DFT results

Within r2SCAN+rVV10, Cl-terminated Si₀.₅Ge₀.₅(100)-(2×1) (one Cl per dimer atom) after adsorption of 13.1 O atoms/nm² (1.23 nm² cell) (remark: a rebuilt layer, which a real surface needn't reach; from a provisional projection; one random arrangement of the alloy) is found to have a ⟨ICOHP⟩ of intact Si–Ge back bonds before modification (lifted surface Si bearing 3 added O) of -5.36 eV and an average ICOHP of the intact Si–Ge back bonds after modification for a lifted surface Si atom bonded to 3 added O of -5.73 eV.